Compound & Symmetry & Functional & Remark & Formation energy referenced to the R-3m phases of CsAcS2 and CsAcSe2 [meV atom⁻¹] \\
\hline
CsAcSeS & P2/m, no. 10 & HSE06 & doubtful: it includes the strain energy of another functional's geometry & 8.244 \\